Computed values

[DFT-r2SCAN] cubic Y2O3 (Ia-3), Y-site Ni, q = +1, Y site (6 × O, 2.28 Å) (remark: such values missed their lab check, which had only other elements): initial-state chemical shift of the Y 3d binding energy with respect to the defect-free host, averaged over 6 atoms located 3.4 Å from the center of the defect = 0.34 eV, initial-state chemical shift of the Y 3d binding energy with respect to the defect-free host, averaged over 4 atoms located 4.0 Å from the center of the defect = 0.35 eV